Computed values

Calculations on Hf2MoSi2Ti(010) surface [P2_1/m] (10.5 Å thick) with DFT-r2SCAN yield a mean distance to the closest neighbouring atom of 2.592 angstrom, a geometric slab thickness excluding atomic radii of 9.076 angstrom and a minimum distance between any two atoms of 2.495 angstrom.